DFT results

r2SCAN with HSE06 band edges predicts that the Te(Ti) defect in Bi6Ti3TeO18 (P1, no. 1) (1a site (0.36, 0.04, 0.78), most favorable growth conditions for the defect) has a ΔEf(q = +2) with the Fermi energy at the VBM of -3.85 eV.

r2SCAN with HSE06 band edges gives the S(N) defect in ZnGa3ON3 (P1, no. 1) (1a site (0.15, 0.33, 0.44), in equilibrium with the host's decomposition products) (remark: further charges may be stable) a ΔEf(q = +1) with the Fermi energy at the VBM of -0.21 eV.

r2SCAN with HSE06 band edges gives the Zr(Ba) defect in BaZrN2 (P4/nmm, no. 129) (Δμ at the growth limit of lowest defect ΔHf) (remark: further charges may be stable) a ΔEf(q = +1) with the Fermi energy at the VBM of 0.66 eV.

r2SCAN+rVV10 with HSE06 band edges gives Cl on O's site in WO(P2O7) (C2/m) (site 4i at 0.01 0 0.76, in the growth that favours it most) (remark: further charges may be stable) a ΔEf(q = 0) with the Fermi energy at the VBM of 0.12 eV.

r2SCAN with HSE06 band edges predicts that W on Ta's site in wolframite InTaO4 (P2/c) (in the growth that favours it most) has a ΔEf(q = +1) with the Fermi energy at the VBM of -3.60 eV, a ΔEf(q = 0) with the Fermi energy at the VBM of 0.55 eV, a ΔEf(q = -1) with the Fermi energy at the VBM of 5.22 eV, a ΔEf(q = -2) with the Fermi energy at the VBM of 10.45 eV and a ΔEf(q = -3) with the Fermi energy at the VBM of 16.02 eV.

r2SCAN with HSE06 band edges gives the Cd(Se) defect in Cd2OSe (I-42d, no. 122) (Δμ at the growth limit of lowest defect ΔHf) a ΔEf(q = +1) with the Fermi energy at the VBM of -0.36 eV.

r2SCAN with HSE06 band edges gives N on Zn's site in Ba2ZnN2 (I4/mmm) (in the growth that favours it most) (remark: further charges may be stable) a ΔEf(q = +3) with the Fermi energy at the VBM of -0.79 eV, a ΔEf(q = +2) with the Fermi energy at the VBM of 0.10 eV and a ΔEf(q = +1) with the Fermi energy at the VBM of 0.84 eV.

r2SCAN with HSE06 band edges predicts that the Nb(W) defect in triclinic WO3 (P-1, no. 2) (Wyckoff position 2i (0.25, 0.52, 0.22), at the chemical potential limit that most favours the defect) has a ΔEf(q = -1) with the Fermi energy at the VBM of 2.64 eV.

r2SCAN with HSE06 band edges predicts that the Nb(Ti) defect in Sr2TiO3F2 (P4/nmm, no. 129) (Δμ at the growth limit of lowest defect ΔHf) (remark: further charges may be stable) has a ΔEf(q = +1) with the Fermi energy at the VBM of -2.92 eV.

r2SCAN with HSE06 band edges gives the Fe(V) defect in tetragonal zircon BiVO4 (Δμ at the growth limit of lowest defect ΔHf) (remark: further charges may be stable) a ΔEf(q = +2) with the Fermi energy at the VBM of -0.01 eV and a ΔEf(q = +1) with the Fermi energy at the VBM of 0.17 eV.

r2SCAN+rVV10 with HSE06 band edges gives the Mg(Cu) defect in chalcopyrite CuInTe2 (Δμ at the growth limit of lowest defect ΔHf) (remark: further charges may be stable) a ΔEf(q = -1) with the Fermi energy at the VBM of 2.76 eV.

r2SCAN with HSE06 band edges gives the N(O) defect in rhombohedral LaGaO3 (Δμ at the growth limit of lowest defect ΔHf) a ΔEf(q = +2) with the Fermi energy at the VBM of 0.04 eV.

r2SCAN with HSE06 band edges gives the C(N) defect in antiperovskite Ca3BiN (Δμ at the growth limit of lowest defect ΔHf) a ΔEf(q = +1) with the Fermi energy at the VBM of 1.01 eV.

r2SCAN with HSE06 band edges gives In on Ag's site in AgInW2O8 (P2/c) (in the growth that favours it most) (remark: further charges may be stable) a ΔEf(q = +1) with the Fermi energy at the VBM of -0.21 eV.

r2SCAN with HSE06 band edges gives the Mn(Sc) defect in cubic Sc2O3 (Wyckoff position 24d at (0.29, 0, 0.25), chemical potential limit that minimizes the defect formation energy) a ΔEf(q = 0) with the Fermi energy at the VBM of 0.53 eV.

r2SCAN with HSE06 band edges gives the O(N) defect in Hf2ON2 (P1, no. 1) (1a site (0.98, 0.2, 0.92), most favorable growth conditions for the defect) (remark: further charges may be stable) a ΔEf(q = +1) with the Fermi energy at the VBM of -2.01 eV.

r2SCAN with HSE06 band edges gives the Zr(i) defect in BaZrO3 (I4/mcm, no. 140) (Δμ at the growth limit of lowest defect ΔHf) a ΔEf(q = +4) with the Fermi energy at the VBM of -9.02 eV and a ΔEf(q = +2) with the Fermi energy at the VBM of -1.36 eV.

r2SCAN with HSE06 band edges gives interstitial O in La6MoO12 (R-3) (in the growth that favours it most) a ΔEf(q = +2) with the Fermi energy at the VBM of -0.08 eV.

r2SCAN with HSE06 band edges gives the Si(O) defect in rutile TiO2 (P42/mnm, no. 136) (Δμ at the growth limit of lowest defect ΔHf) (remark: further charges may be stable) a ΔEf(q = +4) with the Fermi energy at the VBM of -8.96 eV and a ΔEf(q = +3) with the Fermi energy at the VBM of -5.74 eV.

r2SCAN with HSE06 band edges predicts that the Sr(i) defect in BaSr2O3 (Immm, no. 71) (Δμ at the growth limit of lowest defect ΔHf) (remark: further charges may be stable) has a ΔEf(q = +2) with the Fermi energy at the VBM of -1.15 eV.

r2SCAN+rVV10 with HSE06 band edges gives the S(i) defect in Sr3Te2S (I4/mmm, no. 139) (Δμ at the growth limit of lowest defect ΔHf) (remark: further charges may be stable) a ΔEf(q = 0) with the Fermi energy at the VBM of 0.76 eV.

r2SCAN+rVV10 with HSE06 band edges gives the Vac(Te) defect in As2TeSe2 (C2/m, no. 12) (Δμ at the growth limit of lowest defect ΔHf) (remark: further charges may be stable; From another starting structure this defect rearranged the whole cell, so a lower form exists, its energies are upper limits, and its levels may be wrong. But that is only a suspicion, since that run was in the first supercell, whose crystal had moved, and may have been on another site) a ΔEf(q = +2) with the Fermi energy at the VBM of 0.47 eV, a ΔEf(q = +1) with the Fermi energy at the VBM of 1.05 eV and a ΔEf(q = 0) with the Fermi energy at the VBM of 1.35 eV.

r2SCAN with HSE06 band edges predicts that the Cr(W) defect in YWN3 (C2/c, no. 15) (Δμ at the growth limit of lowest defect ΔHf) has a ΔEf(q = 0) with the Fermi energy at the VBM of 1.99 eV, a ΔEf(q = -1) with the Fermi energy at the VBM of 4.30 eV and a ΔEf(q = -2) with the Fermi energy at the VBM of 7.08 eV.

r2SCAN with HSE06 band edges predicts that the C(O) defect in RbYO2 (R-3m, no. 166) (Δμ at the growth limit of lowest defect ΔHf) (remark: further charges may be stable) has a ΔEf(q = +3) with the Fermi energy at the VBM of -1.12 eV.

r2SCAN with HSE06 band edges predicts that the Ba(Mg) defect in monoclinic Ba2MgSi2O7 (Δμ at the growth limit of lowest defect ΔHf) has a ΔEf(q = +1) with the Fermi energy at the VBM of 0.89 eV, a ΔEf(q = 0) with the Fermi energy at the VBM of 1.99 eV and a ΔEf(q = -1) with the Fermi energy at the VBM of 8.64 eV.

r2SCAN with HSE06 band edges predicts that the Vac(N) defect in Ba3Ir(CN)3 (P63/m, no. 176) (Δμ at the growth limit of lowest defect ΔHf) has a ΔEf(q = +1) with the Fermi energy at the VBM of 0.75 eV.

r2SCAN with HSE06 band edges gives Mn on Hf's site in HfO2 (Pca21) (in the growth that favours it most) (remark: further charges may be stable) a ΔEf(q = +1) with the Fermi energy at the VBM of 0.49 eV, a ΔEf(q = 0) with the Fermi energy at the VBM of 1.30 eV, a ΔEf(q = -1) with the Fermi energy at the VBM of 3.59 eV, a ΔEf(q = -2) with the Fermi energy at the VBM of 6.71 eV and a ΔEf(q = -3) with the Fermi energy at the VBM of 12.82 eV.

r2SCAN with HSE06 band edges gives the Ti(Al) defect in Ca4Al2Si2O11 (C2, no. 5) (Δμ at the growth limit of lowest defect ΔHf) a ΔEf(q = 0) with the Fermi energy at the VBM of 0.75 eV.

r2SCAN with HSE06 band edges predicts that the N(Ga) defect in Ca6GaN5 (P63/mcm, no. 193) (Δμ at the growth limit of lowest defect ΔHf) (remark: further charges may be stable) has a ΔEf(q = +2) with the Fermi energy at the VBM of 0.32 eV.

r2SCAN with HSE06 band edges gives the O(N) defect in Ba2MgC6O6N6 (R-3, no. 148) (reservoirs: phases into which the host would decompose) (remark: further charges may be stable) a ΔEf(q = +1) with the Fermi energy at the VBM of -1.23 eV.

r2SCAN with HSE06 band edges predicts that the La(Ba) defect in NaBa3TaO6 (R-3c, no. 167) (Δμ at the growth limit of lowest defect ΔHf) (remark: further charges may be stable) has a ΔEf(q = +1) with the Fermi energy at the VBM of -3.40 eV.

r2SCAN with HSE06 band edges gives the C(O) defect in Ge(TeO3)2 (P21/c, no. 14) (Wyckoff 4e, fractional coordinates (0.29, 0.15, 0.99), defect formation energy minimized over allowed chemical potentials) a ΔEf(q = +4) with the Fermi energy at the VBM of -3.13 eV and a ΔEf(q = +3) with the Fermi energy at the VBM of -1.26 eV.